We ran mBJ on monoclinic YTaO$_4$ (P2$_1$, #4) (+3.38% shear strain between [001] and [010]) (remark: doubtful) and found that its directionally averaged hole effective mass (harmonic mean) is 2.181 mₑ. When NiWO4 (P2/c) (+1.5% biaxial strain in the (001) plane) is calculated with r2SCAN (remark: doubtful), the directionally averaged hole effective mass (harmonic mean) is 2.329 mₑ. We ran RPBE+D3 on tetragonal AlBN$_2$ (P-4m2, #115) (+2% biaxial strain in the (110) plane, other dimensions held) and found that its directionally averaged hole effective mass (harmonic mean) is 0.699 mₑ. When trigonal Al$_4$Te$_2$SeS (P3m1, #156) is calculated with PBE+D3(BJ), the directionally averaged hole effective mass (harmonic mean) is 0.338 mₑ. When monoclinic GaAl$_2$As$_2$P (Cm, #8) (+3.6% uniaxial strain along [100]) is calculated with PBE, the directionally averaged hole effective mass (harmonic mean) is 0.211 mₑ, the E$_{strained}$ − E$_{unstrained}$ is 11.04 meV/atom and the tension-positive uniaxial stress is 4.308 GPa. We ran LDA on orthorhombic GeZr$_2$O$_6$ (Immm, #71) (on the lattice of HfZr2O6) (remark: doubtful) and found that its directionally averaged hole effective mass (harmonic mean) is 0.868 mₑ. Measurements on AlN (P63mc) find a shear modulus of 131 GPa, a Young's modulus of 308 GPa (ceramic, 298 K, dense), a C11 of 410 GPa and a C12 of 140 GPa (hexagonal, single crystal, extracted by fitting measured SAW data, surface acoustic wave velocities). When wurtzite AlN (P63mc) is calculated with rev-vdW-DF2, the directionally averaged hole effective mass (harmonic mean) is 0.697 mₑ, the G$_{Hill}$ is 122.6 GPa, the Young's modulus (Voigt–Reuss–Hill average) is 304.9 GPa, the elastic tensor component C$_{11}$ is 381.5 GPa and the elastic tensor component C$_{12}$ is 131.9 GPa. We ran r2SCAN on wolframite-type MgWO$_4$ (P2/c, #13) (-1% biaxial strain in the (010) plane) (remark: doubtful) and found that its directionally averaged hole effective mass (harmonic mean) is 3.575 mₑ.